DFT results

formula & symmetry & case & functional & remark & result & experiment \\
\hline
baddeleyite (zirconia) & - & mercury substituting for zirconium, total spin moment of 1 μB in the -1 charge state and 0 μB in the -2 charge state & DD-r²SCAN & one charge is never the lowest (negative U); the carrier changes its orbital on the way; the host also self-traps holes; such barriers missed their lab check, and real ones can be far lower & Marcus hole-capture barrier, q = -2 0.16 eV & - \\
fluorine interstitial (F_i) in a-In-Ga-Zn-O with In:Ga:Zn = 4:2:3 & - & charge state -1, fluoride ion, F–In bond lengths 2.25, 2.31 and 2.46 Å & r2SCAN meta-GGA & a learned potential made the glass & harmonic frequency of the defect's highest localized mode with the host clamped 338 1/cm; QTAIM charge of that F atom -0.81 e & - \\
C$_2$H$_6$(ads) → 2 CH$_3$(ads) on CoSi$_2$(110) with Co/Si termination & - & - & r²SCAN+rVV10//rev-vdW-DF2 & the same calculation in rev-vdW-DF2 missed its lab check & barrier height from the adsorbed reactant to the transition state 2.49 eV; TS energy vs. gas-phase reactant 2.18 eV & - \\
NbF$_2$Cl$_2$⁻ formation by gas-phase elimination of atomic F from NbF$_3$Cl$_2$⁻ & - & - & ωB97M-V//ωB97X-D3(BJ) & not checked against measurements; a ground state's spin is unsure & dissociation energy at 0 K 5.68 eV & - \\
gaseous RuF3Cl⁺ & - & doublet, cation of: chlorotrifluororuthenium & r²SCAN-D4//ωB97X-D3(BJ) & a ground state's spin is unsure & quartet–doublet electronic energy gap (E$_Q$ − E$_D$) -0.03 eV & - \\
adsorbed TiCl$_4$ on fluorinated bixbyite-phase Y$_2$O$_3$(111) with a bridging F density of 3.1 nm⁻² & - & molecular adsorption, coverage 0.52 nm⁻² & ωB97M-V//r²SCAN+rVV10 & not checked against measurements; partly dissociated, with a bond stretched by over 18%; a bond of the surface opens & adsorption energy (negative if bound) -2.96 eV & - \\
V_O defect decorated with H and F in the vicinity of the a-SiO$_2$-on-a-InGaZnO$_4$ interface (structural model 2) & - & d$_{int}$ = 0.5 Å (in a-InGaZnO$_4$, from interface #1) & r2SCAN meta-GGA & one site in one model; includes a wider rearrangement of the stack; a lower structure may be missing; not checked against measurements & binding energy (positive if bound) relative to a free H atom and a free F atom (charge +2 before and after) 8.87 eV; binding energy (positive if bound) relative to a free H atom and a free F atom (Fermi level at the VBM of amorphous InGaZnO4) 8.87 eV; binding energy (positive if bound) relative to a free H atom and a free F atom (Fermi level at mid-gap of amorphous InGaZnO4) 8.87 eV; binding energy (positive if bound) relative to a free H atom and a free F atom (Fermi level at the CBM of amorphous InGaZnO4) 8.87 eV & - \\
gaseous Ru(CO)(PF3) & - & name: carbonyl(trifluorophosphine)ruthenium & r²SCAN-D4//ωB97X-D3(BJ) & not checked against measurements; a ground state's spin is unsure & ionization energy without geometry relaxation 7.58 eV; first adiabatic ionization energy 7.36 eV; VEA 1.19 eV; adiabatic electron affinity E$_{ea}$ 1.71 eV & - \\
the aqueous cleavage of the Si-N bond of Si(OSi(OH)3)(OH)2-NHSiH3 (a cluster model of nitride with silica on it) by HF with H3O⁺ & - & 3 further explicit waters, etchant at 1 mol/L, its parts already together, associative path & PBE0-D3(BJ)/SMD//B3LYP-D4 & this method missed its lab check; the change with temperature is unreliable; ωB97M-V's Si-N barriers are far below those from measured etch rates & log10 of the per-bond transition state theory rate in s⁻¹ at 80 °C with 1 M preformed etchant complex 6.7 & - \\
4L-MoSe$_2$ in the AbA-BcB-AbA-BcB configuration & - & site letters run upward, cations lowercase and anions uppercase, doped between two symmetric gate electrodes, Fermi statistics at 300 K, nuclei fixed & DFT-LDA & not checked against measurements; rough if the carriers fill a light pocket & Fermi level position with respect to the VBM for 3×10¹³ holes/cm² -62 meV; Fermi level position with respect to the VBM for 1×10¹³ holes/cm² -12 meV; Fermi level position with respect to the VBM for 0.3×10¹³ holes/cm² 28 meV; Fermi level relative to the conduction band minimum at an electron density of 0.3×10¹³ cm⁻² -67 meV; Fermi level relative to the conduction band minimum at an electron density of 1×10¹³ cm⁻² -34 meV; Fermi level relative to the conduction band minimum at an electron density of 3×10¹³ cm⁻² 2 meV & - \\
Cu & Fm-3m & under a constant hydrostatic pressure of 4 GPa, in tension along [111], other stresses relaxed, stress and strain counted from the hydrostatic state & r2SCAN meta-GGA & - & σ$_{true}$ at 1% tensile strain 2.51 GPa; σ$_{true}$ at 2.5% tensile strain 6.09 GPa; σ$_{true}$ at 5% tensile strain 11.4 GPa; σ$_{true}$ at 7.5% tensile strain 16.1 GPa; σ$_{true}$ at 10% tensile strain 19.7 GPa & - \\
gaseous WMe & - & name: methyltungsten & ωB97M-V//ωB97X-D3(BJ) & not checked against measurements & ionization energy without geometry relaxation 7.40 eV; first adiabatic ionization energy 7.29 eV; VEA 0.89 eV; adiabatic electron affinity E$_{ea}$ 0.91 eV; VDE (anion) 0.90 eV & - \\
3C-silicon carbide & - & strontium substituting for silicon & r²SCAN with HSE06 band edges & such peaks were too low in GaN & luminescence band maximum for radiative capture of a hole by the defect with charge 0 0.94 eV & - \\
the gas-phase reaction Si(NHMe)4 → Si(NHMe)3 + NHMe & - & - & a collision-limit estimate on ωB97M-V//PBE0-D3(BJ) & not checked against measurements & log10 of the upper-bound first-order rate constant (s⁻¹) in the high-pressure limit at 200 °C -29.0; log10 of the upper-bound first-order rate constant (s⁻¹) in the high-pressure limit at 300 °C -20.3; log10 of the upper-bound first-order rate constant (s⁻¹) in the high-pressure limit at 400 °C -14.3 & - \\
clean (110) surface of molybdenum & - & C atom (in C4H4S; bonded to H, C and S, and to Mo of the surface) of reacted thiophene (rearranged), 0.89 nm⁻² coverage & r²SCAN on r²SCAN+rVV10 geometries & other products may be lower & Bader effective charge of carbon in the ground state -0.34 e; Bader charge on core-ionised C, counting the hole's positive charge -1.25 e; increase in the adsorbate's Bader electron population with the core hole (an overestimate of the charge transfer) 0.88 & - \\
Rh(EtCp)(cod) adsorbed on Rh(111) precovered with 1.3 (EtCp) per nm² & - & 1.57 nm² cell, cod: 1,5-cyclooctadiene & optB88-vdW//rev-vdW-DF2 & the same calculation in rev-vdW-DF2 missed its lab check on clean surfaces & adsorption energy E$_{ads}$ (negative = bound) -1.48 eV; shift in adsorption energy vs. the clean surface (positive if weaker) 0.14 eV & - \\
unmodified anatase TiO$_2$(101) & - & reaction Ti* + 4 Hacac(g) → Ti vacancy holding 4 H + Ti(acac)4(g) at a top Ti atom (originally bonded to 5 O), 1.55 nm² slab cell & ωB97M-V//r²SCAN+rVV10 & r2SCAN+rVV10 missed its lab check on which materials etch & total reaction energy per atom removed -0.78 eV & - \\
silicon (Si) & Fd$\bar{3}$m & ordered alloy with Bi on 1 of 16 Si sites, Si$_{15}$Bi (F$\bar{4}$3m), uncharged cell, pure shear stress on (111) along [11$\bar{2}$], other stresses zero & RPBE & not checked against measurements; another distortion may set in much earlier; earlier instabilities weren't tested & theoretical shear strength at the first true-stress peak 6.10 GPa; engineering shear strain at peak shear stress 35 %; relative change in ideal shear strength τ$_{max}$ vs. the pure host -21.9 % & - \\
clean (0001) surface of cobalt & - & Cl atom (bonded to 3 Co of the surface) of reacted ClF3 (split into Cl (on Co) and 3 × F (on Co)), 1.19 nm⁻² coverage & PBEsol ΔSCF on r²SCAN+rVV10 geometries & its lab check passed, but had no case like this; other products may be lower & binding energy E$_b$ of the chlorine 2p3/2 level with respect to the Fermi energy after calibration to one experimental line 198.64 eV & - \\
dipolar dissociation (DD) channel e⁻ + MoO$_2$F$_2$ → O⁻ + [MoOF$_2$]⁺ + e⁻ (gas phase) & - & - & CCSD(T)//ωB97X-D3(BJ) & not checked against measurements; some of this molecule's thresholds have a large triples correction & E$_{th}$ (thermochemical, 0 K) 14.57 eV & - \\
reaction RuOBr$_3$(g) + e⁻ → RuBr$_3$⁻(g) + O(g) & - & - & PBE0-D3(BJ)//ωB97X-D3(BJ) & not checked against measurements & E$_{th}$ (thermochemical, 0 K) 0.43 eV & - \\
NiAs-type platinum monobismuthide & P6$_3$/mmc & - & RPBE & - & a-axis length 4.461 angstrom; c-axis length 5.615 angstrom & a = 4.315, c = 5.49 Å (NiAs type, powder, 298 K, X-ray diffraction) \\
F–Fe pair (neutral atoms, isolated) & - & lowest-energy electronic solution found & scalar-relativistic r²SCAN & - & highest occupied one-electron energy level at an internuclear separation of 0.9 Å -4.14 eV; highest occupied one-electron energy level at an internuclear separation of 1 Å -3.82 eV; highest occupied one-electron energy level at an internuclear separation of 1.1 Å -4.49 eV; highest occupied one-electron energy level at an internuclear separation of 1.2 Å -4.58 eV; highest occupied one-electron energy level at an internuclear separation of 1.3 Å -4.63 eV; highest occupied one-electron energy level at an internuclear separation of 1.4 Å -4.69 eV & - \\
nickel monosilicide (NiSi) & Pnma & MnP-type, b < a < c, equibiaxial tensile strain in the (100) plane, relaxed along the plane normal & r2SCAN meta-GGA & - & initial slope of the equibiaxial stress–strain curve 301 GPa & - \\